DFT results

crystal, symmetry, system, functional, remark, result
ZnSn2GeO4, Cm, -, rev-vdW-DF2, -, volume per atom 15 Å³/atom
VMnB4, Pmmm, -, DFT-PBE, -, density of states within about 0.4 eV of the Fermi energy 0.416 states/eV per atom; maximum site-projected spin moment 1.730 μ_B
B2 MgAg, Pm-3m, -, DFT (LDA), without LO-TO splitting, maximum zone-center phonon frequency (no LO-TO splitting) 216 1/cm
V3Mn, Cmmm, under uniaxial strain of +1.2% in the [001] direction, DFT-PBE, -, unit-cell edge length a 2.916 Å; lattice constant b 4.221 Å; c lattice constant 8.239 Å; density 6.803 g/cm³; average distance from each atom to its closest neighbor 2.468 Å; shortest Mn–neighbor distance in the first coordination shell 2.436 Å
O3-NaCoO2, R-3m, -, GW (G0W0 from PBE), -, computed electronic band gap 1.9 eV
ordered MgSn0.25Ge0.25Si0.5N2, P1, "uniaxial strain ∥ [001]: +2%, transverse dimensions constant", DFT-PBEsol, -, hole effective mass (harmonic mean over directions) 1.676 m_0; ΔE vs. the undeformed cell 3.708 meV per atom; uniaxial tensile stress (negative in compression) 4.991 GPa
rock-salt HfN, Fm-3m, -, DFT-PBEsol, -, density of states within about 0.2 eV of the Fermi energy 0.300 states/eV per atom; Fermi-surface average of vF 10.97 10⁵ m/s
ordered Na0.5Li0.5NbO3, R3, -, RPBE, -, conduction-band effective mass 1.59 m_0
H4PF, P6_3mc, -, DFT (LDA), -, volume per atom 15 Å³/atom
Ag2Li2PF, P4mm, under 10 GPa, DFT-r2SCAN, -, density of states within about 0.2 eV of the Fermi energy 0.248 states/eV per atom
Fe3CoPt3Ni5, Pmm2, -0.75% biaxial strain in the (001) plane, DFT-PBE, -, volume per atom 12 Å³/atom
zinc-blende AlP, -, "+1% (110) biaxial strain, out-of-plane dimension fixed", DFT (LDA), -, ΔE vs. the undeformed cell 2.570 meV per atom; mean in-plane stress (negative in compression) 2.087 GPa